reduced-density amorphous InGaZnO4 (ρ = 5.53 g cm⁻³), Ga atom (neighbours O at 1.82, 1.84 and 1.88 Å; nearest metal In at 3.09 Å; 1.93 Å from the defect) with the most spin in its sphere at an O vacancy (charge +1; the missing O was bonded to 2 In and 2 Ga; nearest metals Ga at 1.9 Å, In at 2.1 Å, Ga at 2.5 Å, In at 2.6 Å and Ga at 3.4 Å) | LAK on r2SCAN geometries (remark: a learned potential made the glass; this form is never the stable one in HSE06) | integrated s spin density within the atom's PAW sphere 0.080 electrons | α minus β p-electron population in the atom's PAW sphere 0.094 electrons | local d spin magnetization in the PAW sphere 0.007 electrons
amorphous InGaZnO_x (In/Ga/Zn molar ratio 1/3/6), Ga atom (neighbours O at 1.85, 1.88, 1.92 and 2.02 Å; H at 1.85 Å; nearest metal Zn at 2.86 Å; 1.85 Å from the defect) at an O vacancy holding one H (charge 0; as H on metal; the missing O was bonded to 1 In, 1 Ga and 2 Zn; nearest metals Zn at 1.7 Å, Zn at 1.9 Å, Ga at 2.2 Å, In at 2.3 Å and Zn at 2.8 Å) | HSE06 on r2SCAN geometries (remark: a learned potential made the glass; it may ionize in a larger cell; this form is never the stable one in HSE06) | integrated s spin density within the atom's PAW sphere 0.012 electrons | α minus β p-electron population in the atom's PAW sphere 0.019 electrons | local d spin magnetization in the PAW sphere 0.005 electrons
Ga-Zn-O in the amorphous phase (Ga:Zn at. ratio 5:1), H atom (neighbours Ga at 1.59 Å (which has 4 O); nearest O at 2.53 and 2.57 Å) at an O vacancy holding one H (charge 0; as H on metal; the missing O was bonded to 3 Ga; nearest metals Ga at 1.6 Å, Ga at 1.7 Å, Ga at 1.9 Å, Zn at 3.2 Å and Ga at 3.3 Å) | HSE06 on r2SCAN geometries (remark: a learned potential made the glass; this form is never the stable one in HSE06) | integrated s spin density within the atom's PAW sphere 0.003 electrons
amorphous InGaZnO_x (In/Ga/Zn molar ratio 1/1/2), O atom (neighbours Zn at 1.88 Å (which has 3 O), Zn at 1.90 Å (4 O), In at 2.07 Å (5 O); H at 2.27 Å; 2.27 Å from the defect) at an O vacancy holding two H (charge +1; as two H on metals; the missing O was bonded to 1 In and 3 Zn; nearest metals Zn at 1.8 Å, Zn at 2.1 Å, In at 2.1 Å, Zn at 2.6 Å and Zn at 3.5 Å) | r²SCAN (remark: a learned potential made the glass; this form is never the stable one in HSE06) | integrated s spin density within the atom's PAW sphere 0.002 electrons | α minus β p-electron population in the atom's PAW sphere 0.082 electrons
amorphous InGaZnO_x (In/Ga/Zn molar ratio 2/1/2), Ga atom (neighbours O at 1.79, 1.86, 1.91 and 1.93 Å; nearest metal Zn at 2.88 Å; 3.27 Å from the defect) at interstitial H (charge 0; as H on metal; nearest metals Zn at 1.7 Å, Zn at 2.0 Å, In at 3.1 Å, Ga at 3.1 Å and Zn at 3.3 Å) | LAK on r2SCAN geometries (remark: a learned potential made the glass; the structure isn't a minimum in HSE06; this form is never the stable one in HSE06) | integrated s spin density within the atom's PAW sphere -0.002 electrons | α minus β p-electron population in the atom's PAW sphere -0.002 electrons | local d spin magnetization in the PAW sphere 0.001 electrons
amorphous InGaZnO_x (In/Ga/Zn molar ratio 3/2/1), Ga atom (neighbours O at 1.79, 1.83 and 1.87 Å; nearest metal Ga at 2.73 Å; 1.84 Å from the defect) with the most spin in its sphere at an O vacancy (charge +1; the missing O was bonded to 2 In and 2 Ga; nearest metals Ga at 1.8 Å, Ga at 1.9 Å, In at 2.2 Å, In at 2.4 Å and Ga at 3.5 Å) | r²SCAN (remark: a learned potential made the glass; this form is never the stable one in HSE06) | integrated s spin density within the atom's PAW sphere 0.040 electrons | α minus β p-electron population in the atom's PAW sphere 0.078 electrons | local d spin magnetization in the PAW sphere 0.020 electrons
amorphous InGaZnO_x (In/Ga/Zn molar ratio 1/2/1), Ga atom (neighbours O at 1.82, 1.87 and 1.89 Å; H at 1.58 Å; nearest metal Zn at 2.86 Å; 1.58 Å from the defect) at an O vacancy holding one H (charge 0; as H on metal; the missing O was bonded to 2 Ga and 1 Zn; nearest metals Ga at 1.6 Å, Zn at 2.1 Å, Ga at 2.3 Å, Ga at 3.1 Å and Zn at 3.1 Å) | HSE06 on r2SCAN geometries (remark: a learned potential made the glass; this form is never the stable one in HSE06) | integrated s spin density within the atom's PAW sphere 0.003 electrons | α minus β p-electron population in the atom's PAW sphere 0.008 electrons | local d spin magnetization in the PAW sphere 0.001 electrons